MS2 run on Cs2AlGaS4 (C2), +2.4% biaxial strain in the (001) plane, other dimensions held finished: E_strain = 1.928 meV atom⁻¹, average in-plane normal stress (+ tensile, − compressive) = 0.658 GPa
PET-OMat-S (machine-learned potential) run on Li4CoF7 (F-43m), +1.5% biaxial strain in the (001) plane finished: E_strain = 0.651 meV atom⁻¹, average in-plane normal stress (+ tensile, − compressive) = 0.428 GPa
DFT-LDA run on wurtzite AlN (P63mc), +1% uniaxial strain along [11-20] finished: E_strain = 1.025 meV atom⁻¹, tension-positive uniaxial stress = 3.154 GPa
SevenNet-l3i5 (machine-learned potential) run on CsRbFCl (P4mm), uniaxial strain ∥ [110]: +0.5% finished: E_strain = 0.073 meV atom⁻¹, tension-positive uniaxial stress = 0.130 GPa
DFT (PBEsol) run on ScInN2 (C2/m), under biaxial strain of +0.8% in the (001) plane finished: E_strain = 1.776 meV atom⁻¹, average in-plane normal stress (+ tensile, − compressive) = 3.174 GPa
MACE-MPA-0 (machine-learned potential) run on half-Heusler IrMnSb (F-43m), under biaxial strain of +1.5% in the (111) plane finished: E_strain = 5.588 meV atom⁻¹, average in-plane normal stress (+ tensile, − compressive) = 3.091 GPa
CHGNet 0.3.0 (machine-learned potential) run on Y2Sc2AlIn3N8 (P2), uniaxial strain ∥ [001]: -0.75% finished: E_strain = 0.330 meV atom⁻¹, tension-positive uniaxial stress = -1.121 GPa
PBE+D3(BJ) run on SnSSe (P-3m1), (0001) in-plane biaxial strain of -2.4%, no out-of-plane cell relaxation finished: E_strain = 13.26 meV atom⁻¹, average in-plane normal stress (+ tensile, − compressive) = -3.888 GPa
PET-OMAD-S+D3(BJ) (machine-learned potential) run on ZnGeN2 (R3m), +2% uniaxial strain along [0001], other dimensions held finished: E_strain = 4.272 meV atom⁻¹, tension-positive uniaxial stress = 6.054 GPa
MACE-MPA-0 (machine-learned potential) run on Li3Ga (Fm-3m), uniaxial strain ∥ [111]: -1% finished: E_strain = 0.302 meV atom⁻¹, tension-positive uniaxial stress = -0.605 GPa
DFT (PBE) run on Bi2Te2Se, sheet, +2.4% biaxial strain in its plane finished: E_strain = 7.584 meV atom⁻¹, average in-plane stress (tensile positive) = 1.615 N/m
MACE-MPA-0 (machine-learned potential) run on NiFe (R-3m), uniaxial strain ∥ [0001]: +0.5% finished: E_strain = 0.269 meV atom⁻¹, tension-positive uniaxial stress = 1.504 GPa
r2SCAN meta-GGA run on Si2GeSn (R3m), uniaxial strain ∥ [1-100]: +2.4%, transverse dimensions constant finished: E_strain = 5.687 meV atom⁻¹, tension-positive uniaxial stress = 3.144 GPa
PET-MAD-S 1.6 (machine-learned potential) run on Ni2Cu3 (C2/m), under biaxial strain of +0.75% in the (100) plane finished: E_strain = 1.044 meV atom⁻¹, average in-plane normal stress (+ tensile, − compressive) = 2.050 GPa
MACE-MPA-0 (machine-learned potential) run on NbCrSe2 (P-6m2), +2% biaxial strain in the (10-10) plane (remark: not the ground state) finished: E_strain = 10.70 meV atom⁻¹, average in-plane normal stress (+ tensile, − compressive) = 3.696 GPa
CHGNet 0.3.0 (machine-learned potential) run on Ti2IrNiSi2 (Pmn2_1), under biaxial strain of -1.5% in the (100) plane finished: E_strain = 1.598 meV atom⁻¹, average in-plane normal stress (+ tensile, − compressive) = -1.324 GPa
rVV10 run on GeBi2Te4 (R3m), under biaxial strain of -1.5% in the (0001) plane finished: E_strain = 3.064 meV atom⁻¹, average in-plane normal stress (+ tensile, − compressive) = -0.973 GPa
rigid-ion Morse (force field) run on SnGeO4 (Pmn2_1), under biaxial strain of +1% in the (010) plane finished: E_strain = 2.518 meV atom⁻¹, average in-plane normal stress (+ tensile, − compressive) = 3.755 GPa
rigid-ion Morse (force field) run on Ba2ZrSnO6 (P4/mmm), +2.4% biaxial strain in the (001) plane, other dimensions held finished: E_strain = 19.47 meV atom⁻¹, average in-plane normal stress (+ tensile, − compressive) = 8.401 GPa
DFT (PBE) run on In2GaAl3As6 (Cm), under biaxial strain of +2% in the (010) plane finished: E_strain = 7.689 meV atom⁻¹, average in-plane normal stress (+ tensile, − compressive) = 2.396 GPa
PET-OMat-S (machine-learned potential) run on SrAl2HfO6 (Imm2), under biaxial strain of +2% in the (100) plane finished: E_strain = 9.749 meV atom⁻¹, average in-plane normal stress (+ tensile, − compressive) = 7.029 GPa
SevenNet-0 (machine-learned potential) run on Pt8GeSi7 (Pm), under biaxial strain of -1.2% in the (001) plane finished: E_strain = 1.806 meV atom⁻¹, average in-plane normal stress (+ tensile, − compressive) = -1.471 GPa
DFT (PBEsol) run on In2GaAs3 (I-4m2), under biaxial strain of +1.2% in the (001) plane finished: E_strain = 1.829 meV atom⁻¹, average in-plane normal stress (+ tensile, − compressive) = 0.938 GPa
rigid-ion Morse (force field) run on Mg2SnGeO6 (Cm), +1.6% biaxial strain in the (100) plane finished: E_strain = 3.586 meV atom⁻¹, average in-plane normal stress (+ tensile, − compressive) = 2.945 GPa